First-principles data

Within r2SCAN meta-GGA, La3 Mn2 N6 in No. 139 is found to have a reflectivity at 450 nm of 34 %, a reflectivity at 550 nm of 33 %, a reflectivity at 633 nm of 33 % and a reflectivity at 650 nm of 33 %.

Within r2SCAN meta-GGA, Cu1 O1 Sb1 Se1 in No. 26 is found to have a hull distance of 56 meV per atom, a cohesive energy of 3.60 eV/atom, a calculated density of 6.27 g/cc and a ΔH_f (incl. SOC) of -0.643 eV/atom.